the reaction Ru(acac)2(CO)2* → Ru(acac)(CO)2* + acac* on Ru(10-11), acac: acetylacetonate by RPBE//rev-vdW-DF2 -> activation barrier from the adsorbed reactant 0.06 eV, energy of the transition state relative to the gas-phase reactant -0.16 eV
the reaction chd* → cyclo[CH2CHCHCHCHCH]* + H* on Rh(111) precovered with 1.9 (MeCp) per nm², 1.57 nm² cell, chd: 1,3-cyclohexadiene by optB88-vdW//rev-vdW-DF2 (remark: the same calculation in rev-vdW-DF2 missed its lab check on clean surfaces' barriers; any barrier to entering the layer is left out; the saddle is mainly another motion than the bond's breaking) -> energy of the transition state relative to the gas-phase reactant -1.70 eV
elementary step HCOOH* → HCO* + OH* over Ir(111) in the presence of 2.9 preadsorbed CH2CHCH2 species per nm², 1.03 nm² of surface per periodic cell by RPBE//rev-vdW-DF2 (remark: any barrier to entering the layer is left out) -> energy of the transition state relative to the gas-phase reactant 1.14 eV
nickel monoaluminide (space group Pm-3m, cubic), random substitution of aluminum by silver, 2.8 defects per 100 lattice sites, i.e. 6% of the Al sublattice by LDA on PBEsol geometries -> density of states at the Fermi level 0.42 states/(eV atom)
(100) facet of HfF4, reaction Hf* + 4 F* + 2 H2O(g) → Hf vacancy + HfF2(OH)2(g) + 2 HF(g) at a top Hf atom (originally bonded to 6 F), simulation cell with a 1.52 nm² cross-section parallel to the surface by r2SCAN+rVV10 (remark: this method missed its lab check on which materials etch) -> overall reaction energy per atom removed 4.68 eV
m-hafnium(IV) oxide, complex of Si replacing Hf and Sn replacing Hf, charge +1, spin 1/2, about C1 symmetry, nucleus: O with 4 Hf at 2.14 to 2.31 Å, 2.48 Å from the atom with the most spin by r2SCAN on HSE06 geometries (remark: in a test radical the isotropic part was over 25% off the all-electron value) -> isotropic ¹⁷O hyperfine coupling a -17.9 MHz, axial ¹⁷O hyperfine coupling b (A∥ = a + 2b) -9.07 MHz
Ga-As bond breaking by HF(aq) in GaAs modeled as a Ga(OH)2(H2O)-AsH2 cluster, 1 further explicit water, [etchant] = 1 M, path with the metal binding the incoming group first by ωB97M-V/SMD//B3LYP-D4 (remark: this method missed its lab check; the metal has fewer neighbors than in many solids, so may react far more easily than its film; the metal may hold too few waters; ωB97M-V's barriers on metals are below measured ones) -> Gibbs energy barrier at 25 °C (largest rise from the reactants or any minimum reached first) 75.7 kJ/mol, log10 of the Eyring rate per bond in s⁻¹ (25 °C, 1 mol/L of etchant) -0.5
unsupported 6-cation-layer Hf0.5Zr0.5O2 (100) slab cleaved from the antipolar Pbca phase, indexed using lattice parameters 10.0, 5.2 and 5.1 Å, alternating planes of hafnium and zirconium, uptake of 1 HCl per 27 Å² cell on each face by LDA on r2SCAN+rVV10 geometries (remark: not checked against measurements; sensitive to the arrangement of H) -> magnitude of the difference between its faces' vacuum levels 0.00 eV